Simulation summary

According to DFT-PBEsol, tetragonal Au$_{4}$Ag$_{2}$ZnCd (I4/mmm, #139) (+1% uniaxial strain along [110]) has a density of states within about 0.2 eV of the Fermi level of 0.288 states/eV per atom, an energy relative to the unstrained cell of 0.130 meV/atom and a uniaxial stress, positive in tension of 0.376 GPa.
At the PET-OMat-S (machine-learned potential) level, cubic RuNiCuGa (F$\bar{4}$3m, #216) shows a bulk modulus of 186 GPa.
At the SevenNet-l3i5 (machine-learned potential) level, orthorhombic MgScZr$_{2}$ (Pmm2, #25) (remark: without LO-TO splitting) shows a top optical phonon of 222 cm-1.
According to MACE-MPA-0 (machine-learned potential), rhombohedral CaBi$_{2}$ZrO$_{6}$ (R$\bar{3}$, #148) has a volume of 16 Å³/atom.